Within PBEsol+D3(BJ), a 2D slab of GaSBr (space group Pmn2_1) (1 layer thick) (remark: doubtful: it includes the strain energy of another functional's geometry) is found to have a formation energy from the elements of -0.86 eV per atom.